r²SCAN gives Hf₂Sn (Cmmm) a computed VBM–CBM gap of 0.00 eV.
r2SCAN+U gives RbCuPdF₅ (Pnma) a magnetic moment per atom of 0.00 μB per atom.
r²SCAN predicts that Ag₃Sc₃HfSe₈ (R-3m) has a bulk modulus B of 58 GPa.
r2SCAN shifted to the HSE06 gap gives K₃YSb₂O₆ (P-3m1) a long-wavelength index of refraction of 1.85, an electronic dielectric constant of 3.42, an optical constant n at 589 nm of 1.90, a zero-frequency electronic birefringence Δn(0) of 0.077, a birefringence value (Δn) at λ = 589 nm of 0.096 and a reciprocal dispersive power of 21.
r²SCAN predicts that CaAg₆F₁₂ (P1) has a bulk modulus B of 46 GPa.
r2SCAN+rVV10 gives NaCaNpCl₆ (P-31c) a volume magnetization μ0M of 0.18 T.
r2SCAN+rVV10 shifted to the HSE06 gap predicts that C₄H₁₂GaNO (P2₁/c) has a long-wavelength index of refraction of 1.59, an electronic dielectric constant of 2.54, an optical constant n at 589 nm of 1.61, a zero-frequency electronic birefringence Δn(0) of 0.052, a birefringence value (Δn) at λ = 589 nm of 0.055 and a reciprocal dispersive power of 56.
r²SCAN predicts that Ca₃Ga₃N₅ (P-1) has a me* at 11° from [1−1−1] of 0.25 m0, a me* at 16° from [111] of 0.26 m0 and a me* at 15° from [1−11] of 0.30 m0.
r²SCAN gives Ni6ZnAl (P-6m2) an interband contribution to ε2 at 0.5 eV of 75, an interband contribution to ε2 at 0.75 eV of 64, an interband contribution to ε2 at 1 eV of 59, an interband contribution to ε2 at 1.25 eV of 40, an interband contribution to ε2 at 1.5 eV of 32 and an interband contribution to ε2 at 2 eV of 21.
r²SCAN gives Sr3Cu2Ag4 (C2/m) a real part of the dielectric function at 633 nm of -6.8 and an imaginary dielectric function ε2(633 nm) of 13.
r²SCAN gives WMo₂Mn₅B₂ (P4/mbm) an electric field gradient (EFG) Vzz at tungsten nuclei of -18.5 ×10²¹ V/m², an asymmetry parameter of the electric field gradient at W of 0.00, an electric field gradient (EFG) Vzz at molybdenum nuclei of 3.12 ×10²¹ V/m², an asymmetry parameter of the electric field gradient at Mo of 0.54, a magnitude of e²qQ/h at the Mo site of 1.66 MHz and a highest Mo NQR frequency of 0.473 MHz.
r²SCAN gives YBS₃O₁₂ (C2/c) a 2p-projected electron count per O site in the occupied bands of 4.8 and an occupied O 2p band center relative to the valence band maximum of -3.15 eV.